DFT results

gas-phase ligand exchange via proton transfer NbBr5 + HN(CH3)2 → Nb(N(CH3)2)Br4 + HBr
functional: ωB97X-D3(BJ)
Nb-Br distance (reacting bond in the first reactant): 2.45 Å
Nb-Br Mayer bond order (reacting bond in the first reactant): 1.16
Hirshfeld charge on the Nb in the first reactant: 0.61 e
H-N distance (reacting bond in the second reactant): 1.01 Å
H-N Mayer bond order (reacting bond in the second reactant): 0.98